| crystal | symmetry | method | ΔE_mix vs. P21/c Sr2SiO4 and P21/c Sr2GeO4 [meV/atom] |
|---|---|---|---|
| monoclinic Ge1 O8 Si1 Sr4 | Pc | HSE06 | 4.110 |